NiIr2 intermetallic [No. 123] by r2SCAN => modulus of rigidity 174 GPa, modulus of elasticity 442 GPa
radium technetium iodide RaTcI6 [No. 166] by r2SCAN with spin-orbit coupling, self-consistent => magnetic anisotropy energy density K calculated self-consistently with r²SCAN 0.89 MJ/m³, magnetocrystalline anisotropy energy (MAE) per magnetic atom from self-consistent r²SCAN calculations 1.770 meV
rubidium mercury nickel fluoride RbHgNiF6 [No. 216] by r2SCAN+U => crystal density 5.35 g/cc, energy relative to competing phases 88 meV atom⁻¹, total density of states (TDOS) at E_F 0.13 per eV per atom
Mn3CoSb2Te2 [No. 10] by r2SCAN+rVV10 => atomic volume 21.1 Å³ per atom
FeNiAl2Si [P3m1] by r2SCAN => E_f -0.38 eV atom⁻¹
strontium zirconium titanium selenide Sr2ZrTiSe6 [No. 11] by HSE06 => computed E_g 0.48 eV
KAu3(CN)4 [No. 166] by PBEsol => atomic volume 20.1 Å³ per atom
Lu4O4TeSe [No. 164] by rev-vdW-DF2 => crystal density 9.45 g/cc, energy relative to competing phases 35 meV atom⁻¹